{"compound": "PdNiGeSi(100) surface", "space_group": "Pmn2₁, #31", "system": "thickness t = 5.2 Å", "method": "BLYP", "remark": "doubtful: it includes the strain energy of another functional's geometry", "surface energy [J/m²]": 0.9}
{"compound": "Fe₃Sn", "system": "thin (0001)-oriented layer, approximately 8 Å thick, with Si on the outermost Sn sites", "method": "r²SCAN", "N(E) within ~0.2 eV of EF [states/eV per atom]": 0.859, "spin polarization around the Fermi energy [%]": -54.30, "maximum local spin moment [μ_B]": 2.864}
{"compound": "Cr₂I₅Br", "system": "atomically thin sheet", "method": "PBEsol", "remark": "doubtful", "ionisation energy [eV]": 5.6}
{"compound": "Nb₂CN", "space_group": "Imma, #74", "system": "neutral missing C atom (VC) (site 2 of 2), relative to the pure elements, supercell of 32 atoms", "method": "PET-OMAD-S (machine-learned potential)", "formation enthalpy [eV]": 0.2}
{"compound": "Li₂MgPb(0001) surface", "space_group": "P6₃/mmc, #194", "system": "thickness t = 4.3 Å", "method": "HSEsol", "calculated minimum direct energy gap [eV]": 0.731}
{"compound": "MgFe₂O₃", "space_group": "I4/mmm, #139", "method": "LDA", "calculated band gap [eV]": 0.0}
{"compound": "BaHgPb", "space_group": "C2/m, #12", "method": "r2SCAN+rVV10", "remark": "doubtful: it includes the strain energy of another functional's geometry", "E_form [eV/atom]": -0.6}
{"compound": "Ca2SiCO6", "space_group": "R32", "method": "MACE-MPA-0 (machine-learned potential)", "transverse sound velocity vt of the polycrystalline aggregate [km s⁻¹]": 3.240, "Debye temperature ΘD from the average sound velocity [K]": 452.5}
{"compound": "Mg₂ZnO₃", "space_group": "Immm, #71", "method": "HSE03", "calculated width of the largest electronic gap close to EF [eV]": 4.228, "calculated gap between the highest occupied and lowest unoccupied levels [eV]": 4.228}
{"compound": "BaCaTiNbO₆", "space_group": "P4mm, #99", "method": "MACE-MPA-0 (machine-learned potential)", "E_form [eV/atom]": -3.1}
{"compound": "TaS2", "space_group": "R-3m", "method": "PBE+D3(BJ)", "E_form [eV/atom]": -1.2, "experiment": "TaS2 (hexagonal): formation enthalpy = -354 kJ/mol (298 K)"}
{"compound": "defect chalcopyrite cadmium gallium telluride", "system": "neutral missing Cd atom (VCd), 35-atom host supercell", "method": "HSE06", "total spin moment per cell [μ_B]": 2, "maximum local spin moment [μ_B]": 0.217}
{"compound": "niobium diarsenide (NbAs₂)", "space_group": "C2/m, #12", "system": "(100) facet, thickness t = 8.1 Å", "method": "revPBE", "remark": "doubtful: it includes the strain energy of another functional's geometry", "surface energy [J/m²]": 1.3}
{"compound": "Sn3GeSe8", "space_group": "P-3m1", "method": "LDA", "volume [Å³ per atom]": 24}
{"compound": "Pd₄TeSe₃S₄", "space_group": "P1, #1", "method": "PBEsol", "volume [Å³ per atom]": 21}
{"compound": "In₄GaP₂As₃(100) surface", "space_group": "Imm2, #44", "system": "thickness t = 6.4 Å", "method": "PBE", "surface energy [J/m²]": 0.6}
{"compound": "CdMgS2", "space_group": "P3m1", "system": "neutral Cd vacancy, 36-atom cell", "method": "r2SCAN+D4", "total spin moment per cell [μ_B]": 2, "maximum local spin moment [μ_B]": 0.266}
{"compound": "SnSi7Ge8", "space_group": "Pm", "system": "neutral Si-on-Ge antisite (site 7 of 8), 32-atom cell", "method": "HSE06@PBE", "calculated width of the largest electronic gap close to EF [eV]": 0.793, "calculated gap between the highest occupied and lowest unoccupied levels [eV]": 0.793}
{"compound": "CaC2-type strontium dicarbide(110) surface", "system": "thickness t = 8.7 Å", "method": "r2SCAN+D3(BJ)", "CBM depth below vacuum [eV]": 2.7}
{"compound": "Pb₂HfZrO₆", "space_group": "R3m, #160", "system": "neutral missing Pb atom (VPb) (site 1 of 2), relative to the pure elements, supercell of 30 atoms", "method": "PBEsol", "formation enthalpy [eV]": 5.0}
{"compound": "Ti3C2Ge", "space_group": "P63/mmc", "system": "Zr substituting for Ti (6-fold site), 1 in 24", "method": "PBEsol", "substitutional energy [eV]": 0.5}
{"compound": "Ge2CO2", "space_group": "I-4m2", "system": "N substituting for O, under -0.5% of biaxial strain in the (001) plane (on the ordered crystal's own axes), 1 in 10", "method": "PBE+D3(BJ)", "remark": "doubtful", "maximum local spin moment [μ_B]": 0.295}
{"compound": "aluminium antimonide (AlSb)", "space_group": "P3m1, #156", "system": "neutral antisite Al on the Sb sublattice (AlSb), +1% biaxial strain in the (0001) plane, 36-atom supercell", "method": "PBE+D3", "calculated gap between the highest occupied and lowest unoccupied levels [eV]": 0.000}
{"compound": "Co₈IrAg₂Cu", "space_group": "Pm, #6", "method": "PBEsol", "volume [Å³ per atom]": 12}
{"compound": "Nb₄CN₂", "space_group": "I4/mmm, #139", "method": "PET-OMAD-S (machine-learned potential)", "bulk modulus B0 [GPa]": 251}
{"compound": "SnSiGe₂", "space_group": "R3m, #160", "system": "neutral antisite Sn on the Si sublattice (SnSi) (site 2 of 2), 32-atom host supercell", "method": "PBEsol", "N(E) within ~0.4 eV of EF [states/eV per atom]": 0.089}
{"compound": "Ga₂SeS", "space_group": "Pmn2₁, #31", "method": "PBEsol", "E_form [eV/atom]": -0.5}
{"compound": "rock-salt YN", "space_group": "Fm-3m", "system": "Zr substituting for Y, 25% Zr", "method": "PBEsol", "remark": "doubtful", "total spin moment per cell [μ_B]": 0.177, "maximum local spin moment [μ_B]": 0.066}
{"compound": "tin monocarbide (SnC)", "space_group": "P6₃mc, #186", "system": "substitutional N impurity at the C site (NC) (site 2 of 3), 1 out of 24", "method": "PBE", "remark": "doubtful: the moment doesn't fit the electron count, so bands are partly filled on this k-mesh", "total spin moment per cell [μ_B]": 0.772, "maximum local spin moment [μ_B]": 0.145}
{"compound": "SiGe", "space_group": "P1, #1", "method": "GFN1-xTB (tight binding)", "calculated width of the largest electronic gap close to EF [eV]": 0.287, "calculated gap between the highest occupied and lowest unoccupied levels [eV]": 0.287, "experiment": "Si0.5Ge0.5 (alloy, amorphous): optical gap = 1.43 eV (film, hydrogenated a-Si,Ge:H, about 50 at.% Ge, magnetron sputtered, Tauc plot)"}
{"compound": "arsenic(III) selenide (As₂Se₃)", "space_group": "P2₁/c, #14", "system": "atomically thin sheet, 2 ML", "method": "PBE+D3(BJ)", "cleaving energy [J/m²]": 0.5}
{"compound": "WSiC2", "space_group": "R3m", "system": "(11-20) surface, 9.3 Å film", "method": "PBE", "workfunction [eV]": 4.6}